{"formula": "cubic Laves phase Al2Sc", "xc": "r²SCAN", "interband ε2 (0.5 eV)": 49, "interband ε2 (0.75 eV)": 20, "interband ε2 (1 eV)": 21, "interband ε2 (1.25 eV)": 27, "interband ε2 (1.5 eV)": 34, "interband ε2 (2 eV)": 39}
{"formula": "AuCuIn2Pd2Zr2", "sg": "P-4m2, #115", "xc": "r²SCAN", "interband ε2 (3 eV)": 13, "interband ε2 (5 eV)": 13}